| Compound | Case | Method | Remark | ΔE$_{rxn}$ (species adsorbed separately) [eV] |
|---|---|---|---|---|
| SiH$_{2}$Cl$_{2}$* → SiH$_{2}$Cl* + Cl* on tetragonal WSi$_{2}$(112), Si-terminated, 4.0 N(CH$_{3}$)$_{2}$ nm⁻² precoverage | slab cell with a surface area of 1.24 nm² | RPBE//rev-vdW-DF2 | not checked against measurements | 0.02 |